Computed values

ordered In₀.₂Ga₀.₆Al₀.₂Sb (space group Imm2)
functional: SevenNet-0 (machine-learned potential)
remark: without LO-TO splitting
ω_max(Γ): 295 cm-1

Al₂AsN (space group P4/mmm), -4.5% strain applied along the [100] axis
functional: r²SCAN
remark: without LO-TO splitting
ω_max(Γ): 473 cm-1